formula; symmetry; method; result
Na7Li5O6; C2; hybrid DFT (HSE06); calculated bandgap 4.3 eV
AgSiAs; R3m; r²SCAN+rVV10; "ρ 5.15 g/cm^3; energy relative to competing phases 161 meV atom⁻¹; atomisation energy per atom 3.60 eV/atom"
Li2Sr3FeN3; Pmmm; DFT (r2SCAN); "largest atomic magnetic moment 2.39 μ_B; net magnetization 0.00 T; lowest energy among non-FM spin configurations, referenced to FM -161 meV per magnetic atom"
KReO3; Pm-3m; DFT (PBE); "shear modulus of elasticity 117 GPa; modulus of elasticity 296 GPa"